DFT results

[r2SCAN with half a core hole] amorphous-phase InGaZnO₄, O atom (of a hydroxyl; neighbours Ga at 2.09 Å (which has 5 O), In at 2.11 Å (5 O), Zn at 2.23 Å (5 O); H at 0.991 Å; 0.99 Å from the defect) at interstitial H (charge +1; as a hydroxyl; nearest metals In at 2.5 Å, Ga at 2.6 Å, Ga at 2.7 Å, Zn at 2.7 Å and In at 3.0 Å), 1 eV broadening, energy scale calibrated to ZnO's measured peak (remark: not checked against measurements; a learned potential made the glass): maximum cross-section σ_max of the 1st of 2 O K-edge absorption peaks = 1.02 Mb, oxygen K-edge photoabsorption cross section at peak 2 of 2 = 1.22 Mb